crystal	system	method	remark	result
(0001) surface of β-Si3N4 with 6.0 NH2 nm⁻² and 6.0 NH nm⁻²	etch step (*N)SiF3 + HF(g) + H2O(g) → *NH + H2O(g) + SiF4(g) (HF breaking the last Si-N back bond, with H2O as the proton's relay; once the site has reacted with 2 HF; the site also has a dative bond), A = 1.50 nm² per surface cell	r2SCAN+rVV10	the reference surface relaxed to a lower form	ΔZPE of activation from the adsorbed state -0.16 eV; difference in zero-point vibrational energy between the transition state and the separated reactants 0.04 eV; ΔE_ZPE for the reaction, from isolated reactants to isolated products 0.09 eV
bare amorphous HfO2	etch step Br2(g) → Br (on 1 Hf and 1 O) + Br (on 1 Hf) (Br2 breaking its Br-Br bond), 1.19 nm² cell	r2SCAN+rVV10	one patch of a glass that a learned potential made	zero-point energy correction to the activation barrier, measured from the initial state of the path 0.00 eV; difference in zero-point vibrational energy between the transition state and the separated reactants 0.01 eV; zero-point vibrational energy correction to the reaction energy, separated reactants to product 0.02 eV
clean InAs(001) with the β2(2×4) reconstruction	reaction Ga(CH3)3(g) → Ga(CH3)2* + CH3* (dissociative adsorption) at the two atoms of one dimer (bare As and bare As), top-dimer site, 2.96 nm² simulation cell	r2SCAN+rVV10	-	zero-point vibrational energy (ZPVE) correction to the barrier height, measured from the adsorbed state 0.00 eV; change in the transition-state energy on including ZPE, versus separated reactants 0.03 eV; zero-point energy correction to the adsorption energy before reaction 0.04 eV; zero-point vibrational energy (ZPVE) correction to the reaction energy of the product relative to the separated reactants 0.08 eV
(2×1)-reconstructed Ge(100) surface with one OH/H pair on every dimer and all OH on the same side of the row	etch step (*Ge)2(*GeH)Ge(OH) + H2O(g) + H2O(g) → (*Ge)2Ge(OH)2 + *GeH2 + H2O(g) (H2O breaking the Ge-Ge dimer bond, with a second H2O as the proton's relay), Ge centre, initial d(Ge–O) = 1.80 Å, d(Ge–Ge) = 2.44, 2.45, 2.51 Å, breaking the bond initially 2.51 Å long, 1.28 nm² cell	r2SCAN+rVV10	the saddle covers only part of the step	ZPE correction to Ea (adsorbed state → TS) -0.14 eV; transition-state ZPVE relative to that of the separated reactants 0.05 eV
a-Si2N2O with coverages of 1.7 nm⁻² for NH2, 3.4 nm⁻² for OH and 3.4 nm⁻² for NH	etch step (*N)(*O)2Si(NH2) + H2O(g) → (*N)(*O)Si(NH2)(OH) + *OH (H2O breaking the Si-O back bond), at the silicon atom that originally has 1.63 and 1.64 Å Si-O bonds and 1.71 and 1.72 Å Si-N bonds, losing the 1.63 Å bond, 1.18 nm² per cell	r2SCAN+rVV10	one patch of a glass that a learned potential made; one site of one small amorphous model; the surface is metastable, as it has a lower form	ZPE correction to Ea (adsorbed state → TS) -0.08 eV; transition-state ZPVE relative to that of the separated reactants 0.04 eV; ZPE correction to the reactant adsorption energy 0.12 eV
diamond(001)-2x1, H-covered except at the site	reaction C2H2(g) → C2H2* (addition to dangling bonds; one C atom bonds to the bare site) at a bare C atom, C-H at a neighbouring site, 1.01 nm² periodic surface cell	r2SCAN+rVV10	-	zero-point vibrational energy (ZPVE) correction to the barrier height, measured from the adsorbed state -0.02 eV; change in the transition-state energy on including ZPE, versus separated reactants 0.01 eV; zero-point energy correction to the adsorption energy before reaction 0.02 eV; zero-point vibrational energy (ZPVE) correction to the reaction energy of the product relative to the separated reactants 0.11 eV
Ta(110) whose terrace holds 0.8 Cl atoms per nm²	etch step *TaCl + *Cl → TaCl2(g) (the Ta is an adatom, and takes Cl from the terrace), A = 1.23 nm² per surface cell	r2SCAN+rVV10	-	ΔZPE of the barrier -0.01 eV
clean (111)B surface of GaAs with 2×2 reconstruction	reaction Ga(C2H5)3(g) → Ga(C2H5)2* + C2H5* (dissociative adsorption) at two atoms of one trimer (bare As and bare As), lateral cell area of 1.66 nm²	r2SCAN+rVV10	-	zero-point vibrational energy (ZPVE) correction to the barrier height, measured from the adsorbed state 0.00 eV; change in the transition-state energy on including ZPE, versus separated reactants 0.00 eV; zero-point energy correction to the adsorption energy before reaction 0.01 eV
clean Si(111)-(2×2) with adatoms	reaction Al(CH3)3(g) → Al(CH3)2* + CH3* (dissociative adsorption; Al(CH3)2 goes to the Si rest atom and CH3 to the Si adatom) at an adatom and the nearest rest atom (bare Si and bare Si), lateral cell area of 1.54 nm²	r2SCAN+rVV10	-	zero-point vibrational energy (ZPVE) correction to the barrier height, measured from the adsorbed state -0.01 eV; change in the transition-state energy on including ZPE, versus separated reactants 0.00 eV; zero-point energy correction to the adsorption energy before reaction 0.01 eV; zero-point vibrational energy (ZPVE) correction to the reaction energy of the product relative to the separated reactants 0.07 eV
hydroxylated α-Al2O3(0001), with 15.3 bridging OH per nm²	reaction O-AlH2(NMe3)* + H2O → O-AlH(OH)(NMe3)* + H2 (co-reactant's ligand exchange; following O-H* + AlH3(NMe3) → O-AlH2(NMe3)* + H2; the grafted Al is bonded to one O and one OH of the surface), 1.37 nm² cell	r2SCAN+rVV10	-	ΔZPE (adsorbed reactants → transition state) -0.12 eV; vibrational zero-point contribution to the saddle-point energy relative to the reactants at infinite separation -0.02 eV; zero-point energy correction to the adsorption energy before reaction 0.10 eV; ZPE(separated products) − ZPE(separated reactants) -0.14 eV
Si0.5Ge0.5(100)-(2×1), with one H on each dimer atom	etch step H2O2(g) → H2O (near the surface, with no covalent bond to it) + O (on a further Si and a further Si), with the surface's Si-Si parted (the first reaction of H2O2 near the Si-Ge back bond of (*Ge)2(*GeH)SiH), near the site: one Ge that starts bonded to Si at 2.39, Si at 2.40, Si at 2.44 and Ge at 2.45 Å, 1.22 nm² cell	r2SCAN+rVV10	one random arrangement of the alloy	ZPE correction to Ea (adsorbed state → TS) -0.05 eV; transition-state ZPVE relative to that of the separated reactants -0.02 eV; ZPE correction to the reactant adsorption energy 0.03 eV; change in zero-point energy from the separated reactants to the product 0.03 eV
α-cristobalite SiO2(101) at a hydroxyl coverage of 4.9 nm⁻² (one OH per silanol Si)	reaction Al-O-H* + InMe3 → Al-O-InMe2* + CH4 (next cycle's ligand exchange; following O-H* + AlMe3 → O-AlMe2* + CH4 and then O-AlMe2* + H2O → O-AlMe(OH)* + CH4 and then O-AlMe(OH)* + H2O → O-Al(OH)2* + CH4; the grafted Al is bonded to one O and one OH of the surface), lateral cell size 1.63 nm²	r2SCAN+rVV10	the reference surface relaxed to a lower form; the starting fragment isn't quite the equation's	ΔZPE (adsorbed reactants → transition state) -0.11 eV; vibrational zero-point contribution to the saddle-point energy relative to the reactants at infinite separation -0.06 eV; zero-point energy correction to the adsorption energy before reaction 0.05 eV; ZPE(separated products) − ZPE(separated reactants) 0.04 eV